Computed values

r2SCAN+rVV10 predicts that a surface N atom (bonded to 2 H and 2 Si; donating 2 H bonds to N; 1.4 Å below the adsorbate-free surface's top heavy atom) beside the adsorbed product of the step N-WF5* + NH3 → N-WF4(NH2)* + HF (earlier: WF6 binds at N-H and loses F as HF) on β-Si₃N₄(0001) slab terminated by 6.0 NH₂ and 6.0 NH per square nanometer of surface (adsorbed at an areal density of 0.67/nm²) (remark: the product may have lower forms) has a bond length N-H of 1.04 Å, a shortest bond length N-Si of 1.81 Å, a longest bond length N-Si of 1.83 Å and a shortest hydrogen-bond length from H to its acceptor (donated to N) of 1.85 Å.